Computed values

Within GAM, Ir3Fe2Ni2 (space group Cmcm) (remark: doubtful: it includes the strain energy of another functional's geometry) is found to have an excess enthalpy over a mechanical mixture of I4/mmm Ir3Ni4 and I4/mmm Ir3Fe4 of -33.13 meV per atom.